Calculations on an O atom (neighbours Ga at 1.89 Å (which has 4 O), Ga at 1.91 Å (4 O), Zn at 1.95 Å (4 O); 2.12 Å from the defect) at an O vacancy (charge +2; the missing O was bonded to 2 In and 1 Ga; nearest metals Ga at 2.0 Å, In at 2.4 Å, Zn at 2.8 Å, Ga at 2.8 Å and In at 2.8 Å) in amorphous InGaZnO4 of low density (4.75 g/cm³) with r2SCAN (remark: such values missed their lab check; a learned potential made the glass; includes a lasting rearrangement of the glass) yield a quadrupole coupling C_Q of ¹⁷O of -5.64 MHz and a field-gradient asymmetry η of 0.84.

Calculations on the band of the O-H stretch of OH bonded to Si (the higher in wavenumber of 2 such; 2 modes per cell) at the reacting site after the step Hf-O-H* + HfCl4 → Hf-O-HfCl3* + HCl (earlier: HfCl4 binds at O-H and loses Cl as HCl, then H2O replaces the grafted group's Cl with OH, releasing HCl (three times)) on α-cristobalite SiO2(101) with 4.9 single silanols per nm² (1.6 nm² cell) with PBEsol (remark: not checked against measurements; the product may have lower forms; rough, from few k-points) yield an infrared intensity (per cell, summed over both in-plane directions) of 600 km/mol.